Computed values

r²SCAN gives Ge1 O2 Zn1 in #99 (remark: doubtful) a hole mass (harmonic mean over directions) of 0.950 m_e.